DFT results

We ran HSE06 on Ag3SeF (space group R3) and found that its calculated direct band gap is 1.56 eV and its calculated E$_{gap}$ with SO coupling is 1.18 eV. When DyCe$_{2}$Cs$_{3}$S$_{6}$ (space group C2/m, monoclinic) is calculated with HSE06 (remark: 4f levels left out), the calculated direct band gap is 2.81 eV. We ran r2SCAN on ZnMg$_{2}$AsN (space group P4/mmm, tetragonal) and found that its calculated direct band gap is 0.38 eV. When C$_{9}$H$_{6}$BrClS (space group P2$_{1}$/c, monoclinic) is calculated with HSE06, the calculated direct band gap is 3.98 eV and the calculated E$_{gap}$ with SO coupling is 3.95 eV. When ZnAl2S4 (space group I-42m) is calculated with r2SCAN, the calculated direct band gap is 3.49 eV. When RuPbTeO$_{6}$ (space group P312, trigonal) is calculated with HSE06, the calculated direct band gap is 1.99 eV. We ran HSE06 on C16H10Br2F4N2 (space group P-1) and found that its calculated direct band gap is 3.89 eV and its calculated E$_{gap}$ with SO coupling is 3.75 eV. We ran HSE06 on RbIF8 (space group P4/nmm) and found that its calculated direct band gap is 3.99 eV, its calculated E$_{gap}$ with SO coupling is 3.98 eV and its calculated smallest direct gap including spin–orbit coupling (SOC) is 4.00 eV.